Q: What does PBEsol give for a zinc atom occupying a copper lattice site (Zn(Cu)) (5-fold site) in LaCu2SnSb (space group Cmme) (sublattice concentration 1/12)?
A: The substitution energy E_sub is 0.52 eV.

Q: What does LDA give for a magnesium atom occupying a zinc lattice site (Mg(Zn)) in Zn2SiO4 (zinc silicate) (space group I-42d) (sublattice concentration 1/8) (remark: doubtful: it includes the strain energy of another functional's geometry)?
A: The substitution energy E_sub is -2.82 eV.

Task: estimate the r²SCAN result for a silver atom occupying a copper lattice site (Ag(Cu)) in YCu2O4 (space group C2/c) (sublattice concentration 1/8).
Answer: substitution energy E_sub 1.40 eV

Q: What does PET-OMat-S (machine-learned potential) give for a lead atom occupying an indium lattice site (Pb(In)) (10-fold site) in Sr3In11 (space group C2/m) (sublattice concentration 1/22)?
A: The substitution energy E_sub is 0.15 eV.

Task: estimate the vdW-DF2 result for a lead atom occupying an indium lattice site (Pb(In)) in InAl5Sb6 (space group P3m1) (sublattice concentration 1/4) (remark: doubtful: it includes the strain energy of another functional's geometry).
Answer: substitution energy E_sub 0.92 eV

Q: What does PET-OMat-S (machine-learned potential) give for Mn substituting for Co (site 3 of 3) in IrCo7Si8 (space group R3) (1 in 14)?
A: The substitution energy E_sub is 0.33 eV.

Task: estimate the r2SCAN+SOC result for a tantalum atom occupying a zirconium lattice site (Ta(Zr)) in Zr2WGe2 (space group P4/mbm) (sublattice concentration 1/12) (remark: doubtful: it includes the strain energy of another functional's geometry).
Answer: substitution energy E_sub 1.30 eV

Q: What does r²SCAN give for an iron atom occupying a tin lattice site (Fe(Sn)) in ordered ZnSn0.5Si0.5N2 (space group I-4) (sublattice concentration 1/5)?
A: The substitution energy E_sub is 1.13 eV.